r2SCAN gives Ca₄Y₃S₈ (C2/m) an unscreened Drude plasma frequency ħω_p of 2.62 eV, a lowest principal unscreened plasma frequency of 2.09 eV, a position of the lowest plasmon resonance of 1.31 eV, a threshold photon energy ħω_ib for interband absorption of 3.58 eV, an above-plasmon transparency window width of 2.27 eV and a solar absorptance of an opaque sample of 76 %.
r2SCAN gives WCr₂Ga (P4/mmm) an unscreened Drude plasma frequency ħω_p of 2.72 eV, a lowest principal unscreened plasma frequency of 2.13 eV, a position of the lowest plasmon resonance of 21.45 eV, a solar absorptance of an opaque sample of 47 %, a visible transmittance T_vis at a film thickness of 10 nm of 13 % and a spectral width of the hyperbolic regime of 0.00 eV.
r2SCAN predicts that TiNb₄Mo₃ (Pmmm) has an unscreened Drude plasma frequency ħω_p of 5.97 eV, a lowest principal unscreened plasma frequency of 4.97 eV, a position of the lowest plasmon resonance of 10.85 eV, a LSPR quality factor −ε′/ε″ (λ = 633 nm) of 0.16, a solar absorptance of an opaque sample of 32 % and a visible transmittance T_vis at a film thickness of 10 nm of 18 %.
r2SCAN gives Lu₂OsPd (P4/mmm) an unscreened Drude plasma frequency ħω_p of 4.09 eV, a lowest principal unscreened plasma frequency of 3.40 eV, a position of the lowest plasmon resonance of 11.61 eV, a solar absorptance of an opaque sample of 42 %, a visible transmittance T_vis at a film thickness of 10 nm of 25 % and a spectral width of the hyperbolic regime of 0.00 eV.
r2SCAN predicts that ZrTi2Zn (P4/mmm) has an unscreened Drude plasma frequency ħω_p of 2.39 eV, a position of the lowest plasmon resonance of 14.89 eV, a LSPR quality factor −ε′/ε″ (λ = 633 nm) of 0.11, a solar absorptance of an opaque sample of 39 %, a visible transmittance T_vis at a film thickness of 10 nm of 21 % and a spectral width of the hyperbolic regime of 0.00 eV.
r2SCAN gives AuZn (P2/m) an unscreened Drude plasma frequency ħω_p of 9.40 eV, a lowest principal unscreened plasma frequency of 9.22 eV, a LSPR quality factor −ε′/ε″ (λ = 633 nm) of 1.0, a solar absorptance of an opaque sample of 18 %, a visible transmittance T_vis at a film thickness of 10 nm of 27 % and a spectral width of the hyperbolic regime of 0.00 eV.
r2SCAN gives Y₅P₄S (I4/m) an unscreened Drude plasma frequency ħω_p of 3.63 eV, a position of the lowest plasmon resonance of 1.17 eV, an above-plasmon transparency window width of 0.47 eV, a solar absorptance of an opaque sample of 63 %, a visible transmittance T_vis at a film thickness of 10 nm of 47 % and a spectral width of the hyperbolic regime of 0.00 eV.
r2SCAN gives Nb3WMo8 (Immm) an unscreened Drude plasma frequency ħω_p of 6.97 eV, a lowest principal unscreened plasma frequency of 6.76 eV, a position of the lowest plasmon resonance of 11.01 eV, a LSPR quality factor −ε′/ε″ (λ = 633 nm) of 0.06, a solar absorptance of an opaque sample of 34 % and a visible transmittance T_vis at a film thickness of 10 nm of 16 %.
r2SCAN predicts that CaY4Ag5 (P4/mmm) has an unscreened Drude plasma frequency ħω_p of 4.47 eV, a lowest principal unscreened plasma frequency of 3.88 eV, a position of the lowest plasmon resonance of 11.26 eV, a LSPR quality factor −ε′/ε″ (λ = 633 nm) of 0.80, a solar absorptance of an opaque sample of 36 % and a visible transmittance T_vis at a film thickness of 10 nm of 56 %.
r2SCAN gives La₂Ir₄Ge₃As (P-4m2) an unscreened Drude plasma frequency ħω_p of 3.36 eV, a lowest principal unscreened plasma frequency of 1.51 eV, a position of the lowest plasmon resonance of 16.56 eV, a solar absorptance of an opaque sample of 47 %, a visible transmittance T_vis at a film thickness of 10 nm of 31 % and a spectral width of the hyperbolic regime of 0.00 eV.
r2SCAN gives NiPd2Pt (P4/mmm) an unscreened Drude plasma frequency ħω_p of 6.65 eV, a lowest principal unscreened plasma frequency of 6.50 eV, a position of the lowest plasmon resonance of 23.88 eV, a LSPR quality factor −ε′/ε″ (λ = 633 nm) of 0.90, a solar absorptance of an opaque sample of 24 % and a visible transmittance T_vis at a film thickness of 10 nm of 20 %.
r2SCAN predicts that chromium aluminum carbide (R-3m) has an unscreened Drude plasma frequency ħω_p of 1.57 eV, a lowest principal unscreened plasma frequency of 1.02 eV, a position of the lowest plasmon resonance of 13.92 eV, a LSPR quality factor −ε′/ε″ (λ = 633 nm) of 0.18, a solar absorptance of an opaque sample of 46 % and a visible transmittance T_vis at a film thickness of 10 nm of 26 %.